According to PW6B95-D3(BJ)//ωB97X-D3(BJ), gaseous Co(SiHCl2)Cl (remark: a ground state's spin is unsure) has a doublet–quartet gap, E_doublet − E_quartet of 20.5 kJ/mol.